Calculated properties

We ran PBEsol ΔSCF on r²SCAN+rVV10 geometries on an N atom (in C10H30N5Ta; bonded to 2 C and Ta, and to Hf of the surface; N-C 1.47 Å, N-Ta 2.32 Å, N-surface Hf 2.16 Å) of reacted Ta(NMe2)5 (split into C8H24N4Ta (on Hf and O) and C2H6N (on Hf)) on pristine (001) facet of m-HfO2 (coverage = 0.95/nm2) (remark: its lab check passed, but had no case like this; the surface is metastable, as it has a lower form; includes a rearrangement of the slab; other products may be lower) and found that its core-level N 1s binding energy (from the vacuum level of the adsorbate-free surface, calibrated to one measured line) is 403.71 eV.

When an Al atom (bonded to O and 2 C, and to F of the surface) of intact adsorbed AlMe2(OiPr) on amorphous Al2O3 with a surface fluorine density of 7.2 nm⁻² (coverage = 0.90/nm2) is calculated with r²SCAN+rVV10 (remark: one small patch, and a learned potential made the glass; the surface is metastable, as it has a lower form; a bond of the surface opens), the bond length Al-O is 1.88 Å, the bond length Al-C is 1.95 Å, the bond length Al-F (to the surface) is 1.85 Å and the height above the adsorbate-free surface's top heavy atom is 1.3 Å.

We ran r²SCAN-D4//ωB97X-D3(BJ) on gaseous ZrH(iPr)3 (name: hydridotriisopropylzirconium) (remark: not checked against measurements) and found that its vertical ionization energy is 7.30 eV, its adiabatic ionization energy (the cation is rearranged) is 6.65 eV, its adiabatic electron affinity (the anion is rearranged) is 0.16 eV and its anion vertical detachment energy (the anion is rearranged) is 0.45 eV.

We ran r²SCAN+rVV10//rev-vdW-DF2 on Hf(cyclo[C(CH2)CHCHCHCH])(MeCp) adsorbed on Hf/N-terminated HfN(100) (remark: the same calculation in rev-vdW-DF2 missed its lab check; an adsorbate's ring lies on the surface, and has nearly left its metal) and found that its formation energy (against Hf(s), CH4(g) and H2(g)) is 10.39 eV.

We ran r²SCAN+rVV10 on vacancy-compensated Er-doped Pca2₁ HfO2, Er on 6.25% of cation sites and vacancies on 1.56% of O sites (biaxially strained (-2%) (111) film, single Hf30Er2O63 SQS, coherent polarization reversal, O-crossing path through Pbcm (cation planes traversed)) (remark: this method missed its lab check; real films switch at far lower fields) and found that its intrinsic coercive field from the path's steepest slope (forward) is 17.2 MV/cm and its intrinsic coercive field from the path's steepest slope (backward) is 16.2 MV/cm.

We ran HSE on scandium and phosphorus co-doped HfO2, monoclinic P21/c polymorph, 6.25% and 6.25% of cation sites respectively (relaxed lattice parameters and positions (zero stress), one Hf28Sc2P2O64 SQS, no configurational averaging) and found that its mean static permittivity (at fixed strain) is 16.9, its lowest principal static permittivity (at fixed strain) is 14.2, its middle principal static permittivity (at fixed strain) is 16.2 and its highest principal static permittivity (at fixed strain) is 20.2.

When the ligand transfer F* + B(CH3)3 → CH3* + BF(CH3)2, which hands CH3 to a top Al atom (originally bonded to 5 F) on α-AlF3(01-12) at its fivefold-coordinated site (1.92 nm^2 surface supercell) is calculated with HSE06-D3(BJ)//r²SCAN+rVV10 (remark: r2SCAN+rVV10 missed its lab check on barriers), the activation barrier (from the adsorbed state) is 0.67 eV, the transition-state energy (relative to the separated reactants) is 0.04 eV, the reverse barrier (from the adsorbed products) is 0.08 eV and the overall barrier (largest rise from any state to a later one, desorption included) is 1.84 eV.

We ran rev-vdW-DF2 on the reaction AlH(CH3)2* → Al(CH3)2* + H* on Al/Ir-terminated IrAl(110) precovered with 2.9 PF3 per nm² (1.02 nm² cell) (remark: this method puts whole depositions too far uphill; a bond is so stretched that an adsorbate may be little more than its pieces) and found that its reaction energy (each species adsorbed separately) is -0.23 eV.

When a surface Cu atom (bonded to 9 Cu, and to C of the adsorbate; 0.2 Å above the adsorbate-free surface's top heavy atom; one of 2 alike) beside intact adsorbed RuCpEt(CO)2 on adsorbate-free Cu(111) (coverage = 1.14/nm2) is calculated with r²SCAN ΔSCF on r²SCAN+rVV10 geometries (remark: its lab check passed, but had no case like this), the core-level Cu 2p3/2 binding energy (from the Fermi level, calibrated to one measured line) is 933.25 eV, the core-level Cu 2p3/2 binding-energy shift (relative to the substrate's own line) is 0.45 eV, the initial-state part of the Cu 2p3/2 shift (relative to the substrate's own line) is 0.62 eV and the final-state (screening) part of the Cu 2p3/2 shift (relative to the substrate's own line) is -0.17 eV.

We ran transition-state theory with Eckart tunneling on PBE0-D3(BJ)//ωB97X-D3(BJ) on the gas-phase protolysis Ru(C2H5)Cp(CO)2 + HBr → Ru(C2H5)Br(CO)2 + CpH (remark: the same calculation in ωB97M-V missed its lab check on rates) and found that its log10 of the rate constant in cm³ molecule⁻¹ s⁻¹ (100 °C, high-pressure limit) is -29.3, its log10 of the rate constant in cm³ molecule⁻¹ s⁻¹ (200 °C, high-pressure limit) is -26.0, its log10 of the rate constant in cm³ molecule⁻¹ s⁻¹ (300 °C, high-pressure limit) is -23.9 and its log10 of the rate constant in cm³ molecule⁻¹ s⁻¹ (400 °C, high-pressure limit) is -22.3.

We ran r²SCAN on an O atom (bonded to 2 Ga and 1 Zn; 2.85 Å from the defect) at an O vacancy (charge 0; the missing O was bonded to 2 Ga and 1 Zn; nearest metals Ga at 1.4 Å, Ga at 1.6 Å, Zn at 2.4 Å, Ga at 3.1 Å and Ga at 3.3 Å) in amorphous Ga-Zn-O with Ga:Zn = 2:1 (remark: such values missed their lab check; a learned potential made the glass) and found that its quadrupole coupling C_Q of ¹⁷O is 5.21 MHz and its field-gradient asymmetry η is 0.38.

When an O atom (bonded to 1 In, 2 Ga and 1 Zn at 1.96 to 2.16 Å) in a-In–Ga–Zn–O with cation ratio In:Ga:Zn = 2:1:1 (sample 8, generated by quenching, no defect introduced) is calculated with LAK on r²SCAN geometries (remark: such values missed their lab check; a learned potential made the glass; the sign means little, as η is near 1), the quadrupole coupling C_Q of ¹⁷O is 1.26 MHz.

We ran rev-vdW-DF2 on the reaction TiCpCl3* → TiCl3* + (Cp)* on Al-terminated γ-TiAl(110) precovered with 7.3 CH3 per nm² (1.37 nm² cell) (remark: the saddle has no imaginary mode on a rigid slab; the surface itself rearranges; the program warned about an electronic state; counts from the reactant's rearranged layer; a lower path may have been missed; DFT didn't follow the whole path) and found that its Ti-C distance in the transition state (breaking bond) is 3.59 Å, its net Bader charge on the adsorbate in the transition state is -0.94 e and its zero-point correction to the forward barrier is -0.13 eV.

When a La-for-Zr substitution paired with a La-for-Hf substitution in HfO4Zr in Pc (polar orthorhombic phase, Hf and Zr in alternate (001) planes, charge -1, spin 1/2, about C1 symmetry, nucleus: La with 8 O at 2.22 to 3.00 Å, part of the defect, 6.36 Å from the atom with the most spin) is calculated with PBEsol on HSE06 geometries (remark: this charge is never the stable one; the defect's images may have set the spin's place; the isotropic part lacks core polarization), the isotropic ¹³⁹La hyperfine coupling a is -0.69 MHz and the axial ¹³⁹La hyperfine coupling b (A∥ = a + 2b) is 0.31 MHz.

When interstitial C in Si2W in I4/mmm (CH4 and H2 partial pressures of 1 bar each, compound formation neglected) is calculated with r²SCAN (remark: not checked against measurements), the log10 of the solubility in C atoms per host atom (100 °C) is -71.6, the log10 of the solubility in C atoms per host atom (400 °C) is -37.2 and the log10 of the solubility in C atoms per host atom (800 °C) is -21.0.

We ran LAK on r²SCAN geometries on an In atom (with a share of the trapped electrons; neighbours O at 2.11, 2.23, 2.23, 2.28 and 2.42 Å; nearest metal In at 3.22 Å; 1.95 Å from the defect) at an O vacancy (charge 0; the missing O was bonded to 4 In; nearest metals In at 1.8 Å, In at 1.9 Å, In at 2.2 Å, In at 2.9 Å and In at 3.5 Å) in amorphous In2O3 (remark: such values missed their lab check, which had only other elements; a learned potential made the glass; it may ionize in a larger cell) and found that its quadrupole coupling C_Q of ¹¹⁵In is 78 MHz and its field-gradient asymmetry η is 0.35.

When [TiCl(OH)3(H2O)2]⁻ in aqueous solution (distorted octahedral, S = 1/2) is calculated with ωB97M-V/SMD//B3LYP-D4 with no outer waters, the Wiberg bond order from Ti to Cl is 0.51, the lowest Wiberg bond order from Ti to hydroxide is 0.57, the highest Wiberg bond order from Ti to hydroxide is 0.77, the lowest Wiberg bond order from Ti to water is 0.12 and the highest Wiberg bond order from Ti to water is 0.23.

When the Al(CH3) adlayer on the Al-terminated NiAl(100) surface (cell cross-section 1.0 nm^2) is calculated with r²SCAN+rVV10//rev-vdW-DF2 (remark: not checked against measurements), the mean formation energy per adsorbate (9.0 per nm², against Al(s), CH4(g) and H2(g)) is -0.07 eV and the mean formation energy per adsorbate (10.0 per nm², against Al(s), CH4(g) and H2(g)) is 0.14 eV.

When C on Hf's site near the interface of monoclinic HfO2(001) on amorphous SiO2 (distance from interface 2 into m-HfO2: 0.4 Å, site bonded to 7 oxygen atoms) is calculated with HSE (remark: one site in one model; includes a wider rearrangement of the stack; this method missed its lab check), the effective correlation energy U (charge 0) is 4.46 eV.

We ran r²SCAN ΔSCF on r²SCAN+rVV10 geometries on a surface O atom (bonded to H and In; accepting an H bond from F; 0.2 Å above the adsorbate-free surface's top heavy atom) beside intact adsorbed HF on amorphous InGaZnO4 bearing 6.9 OH groups per square nanometer (coverage = 0.86/nm2) (remark: its lab check passed, but had no case like this; one small patch, and a learned potential made the glass; the surface is metastable, as it has a lower form; at best metastable, as a reacted form is lower; a bond of the surface opens) and found that its core-level O 1s binding energy (from the vacuum level of the adsorbate-free surface, calibrated to one measured line) is 536.41 eV, its core-level O 1s binding-energy shift (relative to the substrate's own line) is 1.87 eV, its initial-state part of the O 1s shift (relative to the substrate's own line) is 0.35 eV and its final-state (screening) part of the O 1s shift (relative to the substrate's own line) is 1.52 eV.

When the etch step (*O)3SiF + HCl(g) → (*O)2SiClF + *OH (HCl breaking the Si-O back bond) on α-cristobalite SiO2(101) with 4.9 NH2 per nm² (supercell cross-section 1.63 nm²) is calculated with HSE06-D3(BJ)//r²SCAN+rVV10 with a ωB97M-V cluster correction (remark: r2SCAN+rVV10 missed its lab check on barriers; a proton is already shared or passed in the adsorbed state; the surface is metastable, as it has a lower form), the activation barrier (from the adsorbed state) is 1.69 eV.

When the aqueous cleavage of the Si-Si bond of SiH(OH)-SiH2 in the ring SiH(OH)(SiH2)5 (a cluster model of amorphous silicon) by water (3 further explicit waters, in pure water, an alternative to the lowest path found, associative path) is calculated with PBE0-D3(BJ)/SMD//B3LYP-D4 (remark: this method missed its lab check; the vibrations don't confirm a saddle), the Gibbs energy barrier at 25 °C (largest rise from the reactants or any minimum reached first) is 89.7 kJ/mol.

When Si(CH3)F2–OSiH3 + HF·H3O⁺ (aqueous Si–O cleavage, low-k OSG cluster model) (microsolvated by 3 additional H2O, c(preassociated etchant) = 1 mol/L, associative path) is calculated with LC-ωPBE-D3(BJ)/SMD//B3LYP-D4 (remark: this method missed its lab check), the Gibbs energy of the reactant complex relative to the separated reactants (25 °C) is 40.7 kJ/mol, the Gibbs energy of the first transition state relative to the separated reactants (Si-F forms and H transfer, 25 °C) is 69.7 kJ/mol, the Gibbs energy of the first intermediate relative to the separated reactants (adduct, 25 °C) is 66.3 kJ/mol, the Gibbs energy of the second transition state relative to the separated reactants (2 H transfers, 25 °C) is 63.5 kJ/mol, the Gibbs energy of the second intermediate relative to the separated reactants (adduct, 25 °C) is 52.7 kJ/mol and the Gibbs energy of the third transition state relative to the separated reactants (Si-O breaks, 25 °C) is 63.1 kJ/mol.

When SiH3CH3(ads) → SiH2CH3(ads) + H(ads) on NiSi2(111) (Si termination, Ni precoverage 15.6 nm⁻²) (cell cross-section 1.15 nm^2) is calculated with harmonic transition-state theory on r²SCAN+rVV10//rev-vdW-DF2 (remark: the same calculation in rev-vdW-DF2 missed its lab check on clean surfaces' barriers), the log10 of the forward rate constant in s⁻¹ (200 °C) is 12.8, the log10 of the forward rate constant in s⁻¹ (300 °C) is 12.8, the log10 of the forward rate constant in s⁻¹ (400 °C) is 12.8, the log10 of the backward rate constant in s⁻¹ (300 °C, per site at unit coverages) is 11.3 and the log10 of the reaction probability per collision from the gas (300 °C) is 0.0.